[transition-state theory on r²SCAN+rVV10] a-SiCN:H with 39 at.% H (modeled as Si36N22C28H54), reaction Si-CH3 + H2O → Si-OH + CH4 of one molecule with one Si-CH3 bond, for one representative 1.86 Å Si–C bond, attacked Si coordinated by 2 N and 2 C, leaving C by 3 H and 1 Si, at 110°, 110° and 113° to the breaking bond (remark: not checked against measurements; the glass is a bond-switching model; no tunnelling or back reaction): log10 prefactor (s⁻¹, incl. ZPE term, 900 °C) = 11.7
[transition-state theory on r²SCAN+rVV10] methylated silica glass (SiCOH) with three Si atoms for every two methyl groups (simulation cell Si27C18O45H54), reaction Si-CH3 + H2O → Si-OH + CH4 of one molecule with one Si-CH3 bond, scissile bond of 1.83 Å chosen to give a low-energy transition structure, attacked Si center bearing 3 O and 1 C, departing C bearing 3 H and 1 Si, angled 110°, 111° and 113° from that bond (remark: not checked against measurements; the glass is a bond-switching model; no tunnelling or back reaction): log10 prefactor (s⁻¹, incl. ZPE term, 25 °C) = 13.7, log10 of the rate constant in s⁻¹ from the pre-reaction complex at 400 °C = -2.2, decadic logarithm of the rate in s⁻¹, normalised per bond, with the dissolved molecules in equilibrium with 1 bar of gas at 400 °C = -6.2, log10 prefactor (s⁻¹, incl. ZPE term, 400 °C) = 12.5, log10 of the rate constant in s⁻¹ from the pre-reaction complex at 900 °C = 3.7, decadic logarithm of the rate in s⁻¹, normalised per bond, with the dissolved molecules in equilibrium with 1 bar of gas at 900 °C = -1.3
[transition-state theory on r²SCAN+rVV10] hydrogenated amorphous silicon carbide (SiC:H) with 42% H (modelled as Si40C44H60), reaction Si-H + NH3 → Si-NH2 + H2 of one molecule with one Si-H bond, at one 1.49 Å bond picked for a low transition state, with the attacked Si bonded to 1 H and 3 C, and the leaving H to 1 Si (remark: not checked against measurements; the glass is a bond-switching model; the highest of 2 saddles; rough, as the saddle's unstable mode wasn't resolved; no tunnelling or back reaction): log10 prefactor (s⁻¹, incl. ZPE term, 900 °C) = 10.5